First-principles data

When a 2D form of GaInSe₂ in P3m1, #156 (4 monolayers) is calculated with PBEsol+D3, the E_vac − E_VBM is 5.46 eV.
We ran r2SCAN meta-GGA on RbAgIn2Br8 in P-1 and found that its formation energy is -1.17 eV/atom.